ScGeTe3, nanosheet by DFT (r2SCAN) -> electron work function 5.46 eV
La5GeSe4 in I4/m, point defect Se_i[0], 30-atom cell by hybrid DFT (HSE06) -> D(E) averaged from about 0.4 eV below to about 0.4 eV above E_F 0.341 states/eV per atom
Zr2Fe2In in P4/mbm, point defect Ta_Zr, 1 in 12 by DFT-PBEsol -> D(E) averaged from about 0.4 eV below to about 0.4 eV above E_F 0.941 states/eV per atom, spin polarisation of the electronic states near the Fermi level -19.95 %, net spin magnetisation per cell 15.13 μB, highest spin moment of any atom 1.575 μB
LaYOs4 in F-43m by HSEsol -> D(E) averaged from about 0.4 eV below to about 0.4 eV above E_F 0.796 states/eV per atom
Ti2AgCu3(11-20) surface in P3m1, 5.4 Å film by DFT (r2SCAN) -> electron work function 3.61 eV
YHfCo4 in F-43m, point defect Co_Hf[0], 24-atom cell by PBEsol+DMFT -> largest paramagnetic-state d-shell local moment at long times 1.427 μB, max. d-shell μ_inst 1.765 μB
FrTlCl3, (110) thin film, about 8 Å thick, with Br for the outermost Cl by DFT (r2SCAN) -> valence band maximum below the vacuum level 6.64 eV
CaMnAsH(1 0 0) surface in P4/nmm, 5.7 Å film by DFT (LDA) (remark: doubtful: it includes the strain energy of another functional's geometry) -> surface energy 1.42 J m-2
Ba2CuGeSi2 in Fmmm, point defect Va_Cu[0], 24-atom cell, from the pure elements by DFT (LDA) (remark: doubtful: it includes the strain energy of another functional's geometry) -> E_form 1.09 eV
Ca4Rh2Zn3 in C2/m by DFT-PBEsol -> D(E) averaged from about 0.2 eV below to about 0.2 eV above E_F 0.524 states/eV per atom
RbSbTe2 in R-3m, point defect F_i[0], 28-atom cell, from the pure elements by optB88-vdW (remark: doubtful: it includes the strain energy of another functional's geometry) -> E_form -2.78 eV
anti-NiAs-type niobium mononitride, point defect Cd_Nb, 1 in 18 by hybrid DFT (HSE06) -> D(E) averaged from about 0.4 eV below to about 0.4 eV above E_F 0.205 states/eV per atom
hexagonal-diamond germanium in P6_3/mmc, point defect C_Ge, 1 in 48 by DFT-PBEsol -> theoretical occupied-unoccupied gap 0.000 eV
BaAgSeF(1 0 0) surface in P4/nmm, 8.6 Å film by hybrid DFT (HSE06) -> surface energy 0.55 J m-2
FeNi6Al in P4/mmm by DFT-PBEsol -> magnetic moment per atom 0.66 μB/atom
Au5In6Sb4 in P1, point defect Cd_In (site 5 of 6), 1 in 12 by DFT (r2SCAN) -> D(E) averaged from about 0.4 eV below to about 0.4 eV above E_F 0.353 states/eV per atom
Cd8SSeTe6 in R3m by PBEsol+D3(BJ) -> theoretical maximum gap around the Fermi energy 0.299 eV, theoretical occupied-unoccupied gap 0.299 eV
rutile stannic oxide(1 0 1) surface in P4_2/mnm, 10.7 Å film by HSE12 -> theoretical energy band gap 2.74 eV [measured: bulk SnO2 (tetragonal, P42/mnm): band gap 3.6 eV]
Ga4N2PAs in Cm, point defect As_i[0], 32-atom cell, from the pure elements by optPBE-vdW (remark: doubtful: it includes the strain energy of another functional's geometry) -> E_form 3.37 eV
beta-HgS in F-43m, Pb substituting for Hg, 1 in 16 by MACE-MPA-0 (machine-learned potential) -> energy of substitution -0.22 eV
YScTa2O8 in P2 by SevenNet-0 (machine-learned potential) -> v_t (polycrystal) 2.807 km s⁻¹, Debye temperature derived from elastic moduli 402.7 K
K2PdO2 in Cmc2_1 by hybrid DFT (HSE06) -> theoretical maximum gap around the Fermi energy 3.299 eV, theoretical occupied-unoccupied gap 3.299 eV
Rb2PdF3Br(1 1 0) surface in Amm2, 5.4 Å film by hybrid DFT (HSE06) (remark: doubtful: the cells may differ in a second way, such as a distortion that only some of them made, so their differences needn't come from the stated change) -> theoretical energy band gap 3.37 eV
Ca2VIr3 in P6_3/mmc, point defect Ti_V, 1 in 6 by HISS -> D(E) averaged from about 0.4 eV below to about 0.4 eV above E_F 0.490 states/eV per atom